## trigonal Li2Ca3Zn2P4 in No. 164
r2SCAN+rVV10 results
shear modulus of elasticity: 48 GPa
Young's modulus of elasticity: 116 GPa

## triclinic La36W5SeO72 in No. 2
r2SCAN results
computed bandgap: 3.18 eV

## MgPd12Cd3 in Im-3m
r2SCAN results
formation enthalpy: -0.32 eV per atom

## tetragonal Fe3Ni4Al in No. 139, (116) face
r2SCAN results
surface energy per unit area: 2.31 J m⁻²

## orthorhombic BaLa2ZnO5 in No. 62
HSE06 results
computed direct gap Eg^dir: 4.57 eV

## rhombohedral K6PtSb2 in No. 166, (0001) face
r2SCAN+rVV10 results
surface energy per unit area: 0.26 J m⁻²

## orthorhombic Y5Te3 in No. 62, (011) face
r2SCAN results
vacuum work function: 3.23 eV

## monoclinic Cs7CaPd4I24 in No. 8
HSEsol results
ρ_calc: 5.17 g/cm^3
decomposition energy (negative if stable): 44 meV atom⁻¹

## CaAu in Cmcm, (010) surface
r2SCAN results
vacuum work function: 2.62 eV

## hexagonal BaAgBi in No. 194, (10-12) face
RPBE results
RPBE E_ads(N2, molecular): -0.09 eV

## monoclinic CuAlTeSe in No. 9
HSE06+D3 results
magnetic moment per atom: 0.00 μ_B/atom

## orthorhombic Sr5GeSb2 in No. 62
r2SCAN+rVV10 results
computed bandgap: 0.73 eV

## orthorhombic ZnV3O7 in No. 62
r2SCAN+U results
formation enthalpy: -2.29 eV per atom

## Cu2MnTe2 in P-3m1
r2SCAN results
mean atomic volume: 21.3 Å³/atom

## monoclinic Zr3ON in No. 12
r2SCAN results
bulk modulus K: 186 GPa

## tetragonal Rb2MgSnTe4 in No. 121
r2SCAN+rVV10 results
formation enthalpy: -0.93 eV per atom

## hexagonal Ni5Ge2 in No. 185, carbon interstitial defect
r2SCAN results
Eb of one added C atom: -1.72 eV
ΔV on adding one C atom: 8.4 Å3
change in total magnetic moment of the cell on adding one C atom: 0.00 μB

## LaFeAl4 in Pmma
r2SCAN results
r.m.s. velocity on the Fermi surface: 2.52 10⁵ m/s
plasma frequency along the a axis: 2.15 eV
b-axis plasma frequency: 1.71 eV
plasma frequency along the c axis: 1.37 eV

## M-fergusonite DyTaO4
r2SCAN results
bulk modulus K: 169 GPa

## hexagonal CsK3 in No. 194, (21-31) face
r2SCAN+rVV10 results
surface energy per unit area: 0.13 J m⁻²

## monoclinic Pd4B in No. 15
r2SCAN results
formation enthalpy: -0.24 eV per atom

## tetragonal TaPd8 in No. 139, (100) face
r2SCAN results
vacuum work function: 4.68 eV

## Hf4NiGa in P4/mcc, (211) surface
r2SCAN results
surface energy per unit area: 1.94 J m⁻²

## ScPS4 in P-1
r2SCAN+rVV10 results
ρ_calc: 2.57 g/cm^3
decomposition energy (negative if stable): -49 meV atom⁻¹
cohesive energy Ec: 4.44 eV per atom